Compound & Space group & Case & Method & Remark & Result \\
\hline
hydroxylated monoclinic ZrO2(-111), with 4.5 bridging OH per nm² & - & O atom (bonded to S) of intact adsorbed MeSO3H, coverage 0.75 per nm² & HSE06 ΔSCF on r2SCAN+rVV10 geometries & not checked against measurements; at best metastable, as a reacted form is lower; a bond of the surface opens & core-level O 1s binding-energy shift (relative to O bonded to S in gaseous MeSO3H, 1.43 Å from its heavy neighbour) -1.49 eV \\
(101)-oriented α-cristobalite SiO$_{2}$ with a single-silanol surface concentration of 4.9 × 10¹⁴ cm⁻² & - & O atom (in ClHO2V; bonded to V) of the adsorbed product of the step O-VOCl2* + H2O → O-VOCl(OH)* + HCl (earlier: VOCl3 binds at O-H and loses Cl as HCl), 0.61 nm⁻² coverage & r2SCAN ΔSCF on r2SCAN+rVV10 geometries & not checked against measurements; the product may have lower forms & E$_{B}$(O 1s) − E$_{B}$(O 1s, O bonded to V in VOCl$_{3}$ gas) -1.29 eV; initial-state contribution to the O 1s core-level shift relative to O bonded to V in gas-phase VOCl$_{3}$ -0.72 eV; final-state effect on the O 1s core-electron binding energy shift from O bonded to V in gaseous VOCl$_{3}$ -0.57 eV \\
a-InGaZnO (In:Ga:Zn = 3:1:2) & - & O atom (neighbours Zn at 1.97 Å (which has 4 O), In at 2.09 Å (6 O), In at 2.22 Å (4 O), In at 2.33 Å (6 O); 3.73 Å from the defect) at an O vacancy holding one H (charge -1; as H on metal; the missing O was bonded to 3 In and 1 Ga; nearest metals In at 2.0 Å, Ga at 2.1 Å, In at 2.2 Å, In at 2.2 Å and Zn at 3.3 Å) & r2SCAN ΔSCF & not checked against measurements; a learned potential made the glass; it may ionize in a larger cell; metals trap two of the electrons, and in HSE06 such forms are almost never as stable as charge +1; without the cell's charged background, about 0.2 eV higher per unit of positive charge & O 1s core-level shift (CLS) from the mean O binding energy in the pristine film -0.58 eV \\
hydroxylated wurtzite ZnO(10$\bar{1}$0) with 3.0 on-top OH, 3.0 μ-OH and 3.0 H$_{2}$O per square nanometre & - & O atom (in CHO2; bonded to C; accepting 2 H bonds from O) of reacted HCOOH (split into CHO2 (on Zn) and H (on O)), 0.75 nm⁻² coverage & HSE06 ΔSCF on r2SCAN+rVV10 geometries & not checked against measurements; other products may be lower & E$_{B}$(O 1s) − E$_{B}$(O 1s, O bonded to C in HCOOH gas) -2.24 eV \\
clean Cu(111) & - & O atom (bonded to 3 Cu of the surface) of the adsorbed product of the step MoO2Cl2 → MoOCl2* + O*, 1.14 nm⁻² coverage & PBEsol ΔSCF on r2SCAN+rVV10 geometries & not checked against measurements; not fully relaxed in its magnetic state; the product may have lower forms & O 1s binding energy shift relative to O bonded to Mo in gas-phase MoO$_{2}$Cl$_{2}$ (work function of the adsorbate-free surface added) -4.48 eV \\
amorphous In-Ga-Zn oxide (In:Ga:Zn = 1:4:1) & - & O atom (of a hydroxyl; neighbours Zn at 1.90 Å (which has 4 O), Zn at 1.95 Å (4 O), Ga at 2.26 Å (5 O); H at 1.005 Å; 1.01 Å from the defect) at interstitial H (charge +1; as a hydroxyl; nearest metals Ga at 2.3 Å, Zn at 2.4 Å, Zn at 2.4 Å, Ga at 2.7 Å and Ga at 3.0 Å) & HSE06 ΔSCF on r2SCAN geometries & a learned potential made the glass; without the cell's charged background, about 0.2 eV higher per unit of positive charge & O 1s core-level shift (CLS) from the mean O binding energy in the pristine film 0.69 eV \\
amorphous Ga-Zn oxide (Ga:Zn = 1:2) & - & O atom (of a hydroxyl; neighbours Zn at 2.00 Å (which has 5 O), Zn at 2.03 Å (4 O); H at 0.974 Å; 0.97 Å from the defect) at interstitial H (charge -1; as a hydroxyl; nearest metals Zn at 2.4 Å, Zn at 2.4 Å, Zn at 2.7 Å, Zn at 2.9 Å and Ga at 3.3 Å) & HSE06 ΔSCF on r2SCAN geometries & a learned potential made the glass; metals trap two of the electrons, and in HSE06 such forms are almost never as stable as charge +1; includes a lasting rearrangement of the glass; without the cell's charged background, about 0.2 eV higher per unit of positive charge & O 1s core-level shift (CLS) from the mean O binding energy in the pristine film 0.21 eV \\
dimerized Si(100) (2×1) fully covered by NH$_{2}$/H pairs, one per dimer, with the NH$_{2}$ groups in line along one side of the row & - & O atom (in O2Ru; bonded to Ru, and to 2 Si of the surface) of reacted RuO4 (split into ORu (on Si) and 3 × O (on Si)), 0.85 nm⁻² coverage & PBEsol ΔSCF on r2SCAN+rVV10 geometries & not checked against measurements; other products may be lower & E$_{B}$(O 1s) − E$_{B}$(O 1s, O bonded to Ru in RuO$_{4}$ gas) -3.67 eV \\
a-HfO$_{2}$-coated a-SiO$_{2}$ & - & O atom (bonded to 1 Si at 1.61 Å and 2 Hf at 2.16 to 2.22 Å; 3.9 Å from the defect's centre; 1.0 Å into the amorphous HfO2 from the interface) at an O vacancy with added H (charge -1; 1.5 Å into the amorphous HfO2 from the interface) in a stack & r2SCAN ΔSCF on HSE06 geometries & atoms' shifts narrowly missed their lab check; one small model of the interface & O 1s core-electron binding energy shift (ΔCEBE), zeroed at the interior average of the amorphous HfO$_{2}$ film without the defect 0.67 eV \\
a-InGaZnO (In:Ga:Zn = 3:2:1) & - & O atom (of a hydroxyl; neighbours Ga at 1.95 Å (which has 4 O), In at 2.20 Å (5 O), In at 2.35 Å (6 O); H at 0.990 Å; 0.99 Å from the defect) at interstitial H (charge +1; as a hydroxyl; nearest metals Ga at 2.4 Å, In at 2.5 Å, In at 2.8 Å, In at 2.9 Å and In at 3.0 Å) & LAK ΔSCF on r2SCAN geometries & a learned potential made the glass; without the cell's charged background, about 0.2 eV higher per unit of positive charge & O 1s core-level shift (CLS) from the mean O binding energy in the pristine film 2.20 eV \\
amorphous Ga-Zn-O with Ga:Zn = 2:1 & - & O atom (neighbours Ga at 1.84 Å (which has 4 O), Ga at 1.84 Å (4 O), Ga at 1.87 Å (4 O); 3.92 Å from the defect) at an O vacancy holding one H (charge +1; as H on metal; the missing O was bonded to 2 Ga and 1 Zn; nearest metals Ga at 1.8 Å, Zn at 2.1 Å, Ga at 2.7 Å, Ga at 3.6 Å and Ga at 3.6 Å) & HSE06 ΔSCF on r2SCAN geometries & not checked against measurements; a learned potential made the glass; without the cell's charged background, about 0.2 eV higher per unit of positive charge & O 1s core-level shift (CLS) from the mean O binding energy in the pristine film 0.84 eV \\
a-HfO$_{2}$-coated a-InGaZn$_{4}$O$_{7}$ & - & O atom (bonded to 1 Ga at 1.84 Å and 3 Zn at 2.01 to 2.13 Å; 3.0 Å from the defect's centre; 4.0 Å into the amorphous InGaZn4O7 from the interface) at an O vacancy with added 2 F (charge 0; 1.3 Å into the amorphous InGaZn4O7 from the interface) in a stack & HSE06 ΔSCF & atoms' shifts narrowly missed their lab check; one small model of the interface & O 1s core-level shift (CLS) referenced to the same atom in the defect-free cell -0.39 eV \\
amorphous Al2O3 on amorphous In3GaZn2O8 & - & O atom (bonded to 1 H at 1.01 Å, 1 Zn at 2.02 Å and 2 In at 2.12 to 2.41 Å; bonded to the added H; 6.6 Å into the amorphous In3GaZn2O8 from the other interface) at Sn on In's site with added H (charge +2; 7.1 Å into the amorphous In3GaZn2O8 from the interface) in a stack & HSE06 ΔSCF & atoms' shifts narrowly missed their lab check; one small model of the interface & O 1s core-level shift (CLS) referenced to the same atom in the defect-free cell 2.42 eV \\
h-BN & P63/mmc & O on N's site next to Si on B's site, at the measured lattice, charge -2, atom: O with 2 B at 1.35 to 1.52 Å, part of the defect & HSE06 ΔSCF on r2SCAN geometries & such values missed their lab check & O 1s XPS chemical shift vs. O on the N site (q = +1) -7.17 eV \\
baddeleyite-type HfO$_{2}$ & - & barium–lithium defect pair (Ba$_{Hf}$–Li$_{i}$), charge -1, atom: O with 1 Li at 1.89 Å, 2 Hf at 1.95 to 2.06 Å and 1 Ba at 2.40 Å, 1.9 Å from the defect & r2SCAN ΔSCF & such values missed their lab check & O 1s BE shift referenced to the same crystallographic site in the pristine host -0.48 eV; O 1s core-level binding energy shift relative to the average over O sites in the perfect crystal -0.73 eV; initial-state term of ΔE$_{B}$(O 1s) (defective minus perfect crystal, same site) -0.58 eV; ΔE$_{B}$(O 1s) due to final-state effects (vs. the same site in the pristine host) 0.10 eV \\
a-HfO$_{2}$-coated a-Al$_{2}$O$_{3}$ & - & O atom (bonded to 2 Al at 1.74 to 1.76 Å with an angle of 112°; 3.4 Å from the defect's centre; 4.8 Å into the amorphous Al2O3 from the other interface) at an O vacancy (charge 0; 5.1 Å into the amorphous Al2O3 from the interface) in a stack & r2SCAN ΔSCF on HSE06 geometries & atoms' shifts narrowly missed their lab check; one small model of the interface & O 1s core-electron binding energy shift (ΔCEBE), zeroed at the interior average of the amorphous Al$_{2}$O$_{3}$ film without the defect -0.51 eV \\
amorphous Ga-Zn-O with Ga:Zn = 1:5 & - & O atom (of a hydroxyl; neighbours Zn at 1.99 Å (which has 4 O), Zn at 2.00 Å (5 O), Zn at 2.07 Å (5 O); H at 1.008 Å; 1.01 Å from the defect) at interstitial H (charge +1; as a hydroxyl; nearest metals Zn at 2.4 Å, Zn at 2.5 Å, Zn at 2.5 Å, Zn at 2.6 Å and Zn at 2.8 Å) & r2SCAN ΔSCF & a learned potential made the glass; includes a lasting rearrangement of the glass; without the cell's charged background, about 0.2 eV higher per unit of positive charge & O 1s core-level shift (CLS) from the mean O binding energy in the pristine film 0.54 eV \\
o-Hf$_{0.5}$Zr$_{0.5}$O$_{2}$(100) on a-SiO$_{2}$ & - & O atom (bonded to 2 Zr at 2.01 to 2.25 Å and 1 Hf at 2.08 Å; 2.4 Å from the defect's centre; 3.1 Å into the orthorhombic Hf0.5Zr0.5O2 from the interface) at an O vacancy (charge +2; 4.5 Å into the orthorhombic Hf0.5Zr0.5O2 from the interface) in a stack & r2SCAN ΔSCF on HSE06 geometries & atoms' shifts narrowly missed their lab check; one small model of the interface; the alloy is an ordered stand-in; includes a wider rearrangement of the stack & O 1s core-level shift (CLS) referenced to the same atom in the defect-free cell 0.74 eV \\
wurtzite BeO & No. 186 & lithium–vacancy defect pair (Li$_{Be}$–V$_{O}$), charge +1, atom: O with 3 Be at 1.58 to 1.60 Å and 1 Li at 1.77 Å, 1.8 Å from the defect & PBEsol ΔSCF on r2SCAN geometries & such values missed their lab check & O 1s binding energy shift with respect to the pristine bulk -0.35 eV \\
Al$_{2}$SiO$_{5}$/GaN(0001) stack & - & O atom (bonded to 1 Si at 1.62 Å and 2 Al at 1.81 to 2.09 Å; 3.1 Å from the defect's centre; 3.1 Å into the amorphous Al2SiO5 from the interface at the Ga face (0001) of GaN) at a Ga dangling bond (backed by three N) with added OH (charge 0; 0.2 Å into the amorphous Al2SiO5 from the interface at the Ga face (0001) of GaN) in a stack & r2SCAN ΔSCF on HSE06 geometries & atoms' shifts narrowly missed their lab check; one small model of the interface & O 1s core-electron binding energy shift (ΔCEBE), zeroed at the interior average of the amorphous Al$_{2}$SiO$_{5}$ film without the defect -0.06 eV \\
a-Al$_{2}$O$_{3}$-coated a-InGaZnO$_{4}$ & - & O atom (bonded to 3 Al at 1.73 to 1.94 Å; 2.5 Å from the defect's centre; 5.1 Å into the amorphous Al2O3 from the interface) at an O vacancy (charge +2; 5.1 Å into the amorphous Al2O3 from the interface) in a stack & r2SCAN ΔSCF on HSE06 geometries & atoms' shifts narrowly missed their lab check; one small model of the interface; includes a wider rearrangement of the stack & O 1s core-electron binding energy shift (ΔCEBE), zeroed at the interior average of the amorphous Al$_{2}$O$_{3}$ film without the defect 0.35 eV \\
a-InGaZnO (In:Ga:Zn = 1:1:2) & - & O atom (of a hydroxyl; neighbours Ga at 1.90 Å (which has 4 O), In at 2.22 Å (6 O), In at 2.47 Å (6 O); H at 1.038 Å; 1.04 Å from the defect) at interstitial H (charge -1; as a hydroxyl; nearest metals Ga at 2.3 Å, Ga at 2.4 Å, In at 2.8 Å, In at 2.8 Å and Zn at 2.9 Å) & r2SCAN ΔSCF & a learned potential made the glass; it may ionize in a larger cell; metals trap two of the electrons, and in HSE06 such forms are almost never as stable as charge +1; includes a lasting rearrangement of the glass; without the cell's charged background, about 0.2 eV higher per unit of positive charge & O 1s core-level shift (CLS) from the mean O binding energy in the pristine film 1.28 eV \\
a-InGaZnO (In:Ga:Zn = 10:1:1) & - & O atom (neighbours Ga at 1.86 Å (which has 4 O), In at 2.18 Å (5 O), In at 2.41 Å (5 O), In at 2.42 Å (6 O); 2.45 Å from the defect) at interstitial H (charge -1; as H on metal; nearest metals In at 1.9 Å, In at 2.1 Å, Ga at 2.3 Å, Ga at 2.6 Å and In at 2.8 Å) & LAK ΔSCF on r2SCAN geometries & not checked against measurements; a learned potential made the glass; usually not the lowest form at this charge; without the cell's charged background, about 0.2 eV higher per unit of positive charge & O 1s core-level shift (CLS) from the mean O binding energy in the pristine film 0.36 eV \\
InGaZnO$_{4}$ (amorphous, low density, 4.75 g/cm³) & - & O atom (of those within 4 Å) whose 1s level changes most at an O vacancy (charge +2) & HSE06 ΔSCF on r2SCAN geometries & not checked against measurements; a learned potential made the glass; without the cell's charged background, about 0.2 eV higher per unit of positive charge; some sites aren't minima in HSE06; some sites include a lasting rearrangement of the glass & mean O 1s binding-energy shift of the 6 sites coordinated by 1 In and 2 Ga, referenced to the mean for O in the defect-free film 0.78 eV \\
bare Mo(110) & - & O atom (bonded to C, and to 3 Mo of the surface) of intact adsorbed Ru(acac)3, coverage 0.65 per nm² & PBEsol ΔSCF on r2SCAN+rVV10 geometries & not checked against measurements; partly dissociated, with a bond stretched by over 18%; at best metastable, as a reacted form is lower & O 1s BE shift from O with 2 bonded H neighbors in H$_{2}$O vapor (WF of the adsorbate-free surface added) -2.88 eV \\
fluorinated bixbyite Y$_{2}$O$_{3}$(111) at a bridging F coverage of 3.1 nm⁻² & - & O atom (in C5HF6O2; bonded to C, and to Y of the surface; one of 2 alike) of reacted hexafluoroacetylacetone (enol) (split into C5HF6O2 (on Y) and H (on O)), 0.52 nm⁻² coverage & HSE06 ΔSCF on r2SCAN+rVV10 geometries & not checked against measurements; other products may be lower; less sure, as electrons probably drifted into a level that the hole pulls down & O 1s chemical shift relative to O bonded to C in gas-phase Hhfac -1.89 eV \\
hydroxylated hexagonal La$_{2}$O$_{3}$(0001) surface at a coverage of 10.0 OH nm⁻² & - & surface O atom (bonded to 2 La, and to Zr of the adsorbate; 0.2 Å below the adsorbate-free surface's top heavy atom; one of 2 alike) beside the adsorbed product of the step O-H* + O-Zr(NEtMe)3* → (O)2Zr(NEtMe)2* + HNEtMe (earlier: Zr(NEtMe)4 binds at O-H and loses NEtMe as HNEtMe), 0.83 nm⁻² coverage & PBEsol ΔSCF on r2SCAN+rVV10 geometries & its lab check passed, but had no case like this; one of several forms of this termination; the surface is metastable, as it has a lower form; the substrate's O line converged slowly; the product may have lower forms; a little less sure, as it converged slowly & XPS chemical shift of O 1s from the substrate component 0.28 eV \\
amorphous In-Ga-Zn oxide (In:Ga:Zn = 2:1:1) & - & O atom (of a hydroxyl; neighbours Zn at 2.00 Å (which has 4 O), In at 2.26 Å (5 O), In at 2.40 Å (5 O); H at 0.983 Å; 0.98 Å from the defect) at interstitial H (charge +1; as a hydroxyl; nearest metals Zn at 2.6 Å, In at 2.7 Å, In at 3.0 Å, In at 3.0 Å and In at 3.0 Å) & LAK ΔSCF on r2SCAN geometries & a learned potential made the glass; includes a lasting rearrangement of the glass; without the cell's charged background, about 0.2 eV higher per unit of positive charge & O 1s core-level shift (CLS) from the mean O binding energy in the pristine film 1.40 eV \\
amorphous In-Ga oxide (In:Ga = 1:5) & - & O atom (of a hydroxyl; neighbours Ga at 1.92 Å (which has 4 O), In at 2.24 Å (5 O); H at 0.996 Å; 1.0 Å from the defect) at interstitial H (charge -1; as a hydroxyl; nearest metals Ga at 2.6 Å, In at 2.7 Å, Ga at 2.8 Å, Ga at 2.9 Å and Ga at 3.2 Å) & LAK ΔSCF on r2SCAN geometries & a learned potential made the glass; metals trap two of the electrons, and in HSE06 such forms are almost never as stable as charge +1; includes a lasting rearrangement of the glass; without the cell's charged background, about 0.2 eV higher per unit of positive charge & O 1s core-level shift (CLS) from the mean O binding energy in the pristine film 1.08 eV \\
a-InGaZnO (In:Ga:Zn = 1:3:6) & - & hydroxyl's O at interstitial H (charge +1) & LAK ΔSCF on r2SCAN geometries & a learned potential made the glass; without the cell's charged background, about 0.2 eV higher per unit of positive charge; some sites aren't minima in HSE06; some sites include a lasting rearrangement of the glass & mean O 1s binding-energy shift of the 6 sites coordinated by 1 In and 2 Zn, referenced to the mean for O in the defect-free film 1.30 eV; average O 1s binding energy shift of the 8 O atoms coordinated by 3 Zn, with respect to the O average in the defect-free film 1.68 eV \\
clean p(2×2)-reconstructed Si$_{0.5}$Ge$_{0.5}$(100) surface with asymmetric dimers & - & O atom (bonded to 2 O) of intact adsorbed O3, 0.82 nm⁻² coverage & r2SCAN ΔSCF on r2SCAN+rVV10 geometries & not checked against measurements; one random arrangement of the alloy; at best metastable, as a reacted form is lower; less sure, as electrons probably drifted into a level that the hole pulls down & oxygen 1s core-level binding-energy shift relative to O bonded to 2 O in gaseous O$_{3}$ -9.44 eV; screening (final-state) part of the O 1s binding-energy shift vs. O bonded to 2 O in O$_{3}$(g) -4.48 eV \\
a-InGaZnO (In:Ga:Zn = 2:1:3) & - & O atom (neighbours Zn at 1.92 Å (which has 4 O), Zn at 2.01 Å (5 O), In at 2.03 Å (6 O), In at 2.54 Å (5 O)), pristine, quenched model 4 & r2SCAN ΔSCF & not checked against measurements; a learned potential made the glass & O 1s core-level shift (CLS) from the mean O binding energy in the pristine film -0.34 eV \\